Computed values

According to r2SCAN meta-GGA, Gd3Cu3Sb4 (I-43d) has a formation energy of -0.8 eV per atom.